formula	symmetry	system	theory	surface formation energy [J m-2]
LiScSi2O6 pyroxene	C2/c, #15	(110)-oriented surface, O termination above Sc	r2SCAN	0.9
trigonal rubidium hexafluorohafnate(IV) (Rb2HfF6)	P-3m1, #164	(0001)-oriented surface, Rb termination above 3 F	r2SCAN	0.2
monoclinic YBiO4	C2/c, #15	(021)-oriented surface, half a layer of O termination above O, half a layer of O and O	r2SCAN	0.8
tetragonal Fe2AlGe	P4/mmm, #123	(001)-oriented surface, half a layer of Fe termination above AlGe	r2SCAN	1.8
BiO2	C2/c	(110) surface, ending in half a plane of Bi over O	r2SCAN	0.7
Sc3SeS2	Immm	(011) surface, ending in half a plane of Se over Sc	r2SCAN	0.8
trigonal indium tellurate (In2TeO6)	P321, #150	(10-10)-oriented surface, 2 O termination above O	r2SCAN	1.6
tetragonal RbCaFe4As4	P4/mmm, #123	(101)-oriented surface, As termination above As and Fe	r2SCAN	0.8
triclinic Hg3Bi4Sb2	P-1, #2	(011)-oriented surface, half a layer of Hg termination above Bi2Sb, pattern: 2 of 2 that end so	r2SCAN+rVV10	0.4
orthorhombic BiSbS3	Pnma, #62	(001)-oriented surface, S termination above Sb	r2SCAN+rVV10	0.2
tetragonal MnCo3Ga4	P4/mmm, #123	(001)-oriented surface, half a layer of Mn termination above Ga	r2SCAN	1.5
Ba2ZnF6	I4/mmm	(116) surface, ending in F over half a plane of F and Ba	r2SCAN	0.5
cubic Co2TiSi	Fm-3m, #225	(100)-oriented surface, half a layer of Co termination above TiSi	r2SCAN	3.0
orthorhombic indium orthotantalate (InTaO4)	Pnc2, #30	(010)-oriented surface, O termination above O	r2SCAN	1.8
monoclinic La6SiSe2S3	C2/m, #12	(001)-oriented surface, half a layer of S termination above La and Se	r2SCAN+rVV10	1.2
tetragonal SrPt2Al2	I4/mmm, #139	(103)-oriented surface, Al termination above Pt	r2SCAN	1.1
MnB4	Pnnm	(101) surface, ending in B over B and Mn	r2SCAN	2.1
Mn3CrS6	R-3	(0001) surface, ending in half a plane of Cr over 3 S	r2SCAN	0.6
tetragonal MnV2O4	I41/a, #88	(101)-oriented surface, half a layer of V termination above Mn	r2SCAN+U	1.6
MoO(SO4)	P-1	(01-1) surface, ending in S over O	r2SCAN+U	0.5
orthorhombic ZrGa2	Cmmm, #65	(001)-oriented surface, half a layer of Ga termination above Zr2Ga	r2SCAN	1.8
monoclinic SrVHTeO6	P21/c, #14	(100)-oriented surface, O termination above VO	r2SCAN	0.4
orthorhombic SrHgGeSe4	Ama2, #40	(110)-oriented surface, 2 Se termination above 2 Se and Hg	r2SCAN+rVV10	0.4
monoclinic La4IrO7	C2/m, #12	(010)-oriented surface, La4IrO7 termination above La4IrO7	r2SCAN	1.1